{"compound": "Cs3Nb2Cl9", "space_group": "P63/mmc", "method": "r2SCAN+rVV10", "1D u_rms(Cs) at 298 K [Å]": 0.154, "1D u_rms(Nb) at 298 K [Å]": 0.115, "1D u_rms(Cl) at 298 K [Å]": 0.146}
{"compound": "Na2C3O2", "space_group": "C2/c, #15", "method": "DFT-r2SCAN", "1D u_rms(Na) at 298 K [Å]": 0.140, "1D u_rms(C) at 298 K [Å]": 0.125, "1D u_rms(O) at 298 K [Å]": 0.135}
{"compound": "YBS3", "space_group": "P21/c, #14", "method": "DFT-r2SCAN", "1D u_rms(Y) at 298 K [Å]": 0.093, "1D u_rms(B) at 298 K [Å]": 0.093, "1D u_rms(S) at 298 K [Å]": 0.096}
{"compound": "Cs4BiSbCl12", "space_group": "I41/amd, #141", "method": "r2SCAN+rVV10", "1D u_rms(Cs) at 298 K [Å]": 0.168, "1D u_rms(Bi) at 298 K [Å]": 0.142, "1D u_rms(Sb) at 298 K [Å]": 0.141, "1D u_rms(Cl) at 298 K [Å]": 0.174}
{"compound": "Ta4AlC3 MAX phase", "method": "DFT-r2SCAN", "1D u_rms(Ta) at 298 K [Å]": 0.048, "1D u_rms(Al) at 298 K [Å]": 0.082, "1D u_rms(C) at 298 K [Å]": 0.057}
{"compound": "SrMn2(PO4)2", "space_group": "R-3, #148", "method": "r2SCAN+U", "1D u_rms(Sr) at 298 K [Å]": 0.116, "1D u_rms(Mn) at 298 K [Å]": 0.089, "1D u_rms(P) at 298 K [Å]": 0.073, "1D u_rms(O) at 298 K [Å]": 0.096}
{"compound": "strontium boride (SrB6)", "space_group": "Pm-3m, #221", "method": "DFT-r2SCAN", "1D u_rms(Sr) at 298 K [Å]": 0.078, "1D u_rms(B) at 298 K [Å]": 0.063}
{"compound": "calcium magnesium selenide (Ca3MgSe4)", "space_group": "P4/mmm, #123", "method": "r2SCAN+rVV10", "1D u_rms(Ca) at 298 K [Å]": 0.093, "1D u_rms(Mg) at 298 K [Å]": 0.161, "1D u_rms(Se) at 298 K [Å]": 0.095}